First-principles data

B3LYP-D4/C-PCM with no outer waters gives [Y(C6H4O7)(H2O)5]⁻ in aqueous solution (dodecahedral, singlet, ligand bound by 1 alcohol O and 2 carboxyl O; ligand, in any protonation state: citrate) an Y–O bond length to the ligand's alcohol group of 2.187 Å, a shortest Y–O bond distance to the ligand's carboxyl O of 2.313 Å, a largest distance from Y to a coordinated carboxyl O atom of 2.349 Å, a shortest Y–Ow bond distance of 2.445 Å and a largest Y–Ow bond distance of 2.476 Å.